crystal  space group  theory  result
rhombohedral ordered Sr0.5Ca0.5LaIn2  R-3m  r²SCAN  size of the Ca NMR quadrupolar coupling C_Q 0.090 MHz; highest Ca NQR frequency 0.019 MHz; electric field gradient V_zz at La 0.35 ×10²¹ V/m²; EFG asymmetry parameter η at the La site 0.00; size of the La NMR quadrupolar coupling C_Q 1.72 MHz; highest La NQR frequency 0.369 MHz
tetragonal ZnCaSbF  P4/nmm  r2SCAN shifted to the HSE06 gap  computed absorption onset energy minus bandgap 1.77 eV; direct absorption edge (α = 10 μm⁻¹) 2.83 eV; direct optical absorption coefficient α at λ = 589 nm 0.097 per μm; ideal solar cell efficiency for a 0.5 μm thick absorber with direct absorption only 3.6 %